Calculated properties

[HSEsol] PbBrI (Pnma), (110) surface, 10.0-Å-thick slab: ionization potential = 6.69 eV
[GGA-PBEsol] SrLaAuIn (F-43m), barium-on-lanthanum substitution, 1-in-8 replacement: substitution energy = 0.20 eV
[GGA-PBEsol] Cd3Zn2HgO6 (C2/m): volume = 12.1 Å³/atom
[rVV10] 1T-TiS2 (P-3m1), Si substituting for Ti, 1 in 9: density of states within about 0.4 eV of the Fermi level = 0.221 states/eV per atom
[HSE] InGa2Al3Sb6 (Cm): theoretical widest gap near the Fermi level = 1.039 eV, theoretical gap between filled and empty levels = 1.039 eV
[GGA-PBEsol] Sc2Ni6Si (C2/m): bulk modulus = 169 GPa
[GGA-PBEsol] MgCoGa2 (P21/c), (010) surface, 3.6 Å film: surface energy = 1.35 J/m2
[PBEsol+D3(BJ)] Ba2CdAsBi (Cmc21), (100) surface, 7.1 Å film (remark: doubtful: it includes the strain energy of another functional's geometry): surface energy = 0.87 J/m2
[GGA-PBEsol] Ta2NbV2N5 (P3m1), neutral vanadium antisite on the tantalum site (site 1 of 2), 40-atom supercell, referenced to the pure elements: formation energy = -0.01 eV
[r²SCAN] Sc3Rh4Ga (R-3m), silicon-on-gallium substitution, 1-in-4 replacement: lattice constant a = 4.448 Å, lattice constant c = 21.84 Å, mean distance from the doped site to its 8 nearest neighbours = 2.669 Å, change in volume per atom = -0.430 %
[HSE] LaPdIn2 (Cmcm), (001) surface, 14.9-Å-thick slab: density of states within about 0.2 eV of the Fermi level = 0.414 states/eV per atom
[mBEEF] Rh2Co (P-3m1), (10-10) surface, 9.1-Å-thick slab: density of states within about 0.2 eV of the Fermi level = 1.226 states/eV per atom, spin polarisation near the Fermi level = -19.47 %, largest spin moment on one atom = 2.105 μB